Computed values

* Cu(Me-amd) adsorbed on Cu(111), Me-amd: N,N'-dimethylacetamidinate: detailed balance with unit sticking on rev-vdW-DF2 (remark: this method missed its lab check on binding energies) log₁₀ of the desorption rate coefficient in s⁻¹ at 400 °C -2.5
* O₂ adsorbed on the Al-terminated Ni₂Al₃(10-11) surface: detailed balance with unit sticking on rev-vdW-DF2 (remark: this method missed its lab check on binding energies; some starts fell apart, so it may be short-lived) log₁₀ of the desorption rate coefficient in s⁻¹ at 200 °C -25.1, log₁₀ of the desorption rate coefficient in s⁻¹ at 300 °C -17.8, log₁₀ of the desorption rate coefficient in s⁻¹ at 400 °C -12.8
* Al(CH₃)ClF adsorbed on Al-terminated D023-ZrAl₃(110): detailed balance with unit sticking on rev-vdW-DF2 (remark: this method missed its lab check on binding energies) log₁₀ of the desorption rate coefficient in s⁻¹ at 200 °C -3.1, log₁₀ of the desorption rate coefficient in s⁻¹ at 300 °C 0.4, log₁₀ of the desorption rate coefficient in s⁻¹ at 400 °C 2.9
* SiCl3CH3 adsorbed on Co(0001): detailed balance with unit sticking on optB88-vdW//rev-vdW-DF2 (remark: the same calculation in rev-vdW-DF2 missed its lab check on binding energies) log₁₀ of the desorption rate coefficient in s⁻¹ at 200 °C 10.3, log₁₀ of the desorption rate coefficient in s⁻¹ at 300 °C 11.2, log₁₀ of the desorption rate coefficient in s⁻¹ at 400 °C 11.8